DFT results

Compound  Symmetry  System  Method  Remark  Result
Cu9Pd2Li  P-3m1  -  PET-OMat-S (machine-learned potential)  -  transverse elastic wave velocity in the polycrystal 2.300 km/s; Debye temperature from elastic wave velocities 330.9 K
CrSc2CuO6  C2/m  -  GGA-PBEsol  doubtful  G_Hill 40.16 GPa; E_Hill 108.9 GPa; frequency of the highest optical mode at Γ in the computed cell 659.5 1/cm; VRH Poisson's ratio 0.356; longitudinal acoustic velocity (polycrystalline average) 6.184 km/s; transverse elastic wave velocity in the polycrystal 2.920 km/s
Ga3BAs2Sb2  Pmm2  -  GGA-PBEsol  -  G_Hill 38.61 GPa; E_Hill 97.42 GPa; VRH Poisson's ratio 0.262; Vickers hardness predicted by an empirical model 5.830 GPa; longitudinal acoustic velocity (polycrystalline average) 4.638 km/s; transverse elastic wave velocity in the polycrystal 2.635 km/s
Al4GeHfO10  Amm2  under 2.5 GPa  PBEsol0+SOC  -  theoretical bandgap energy 6.85 eV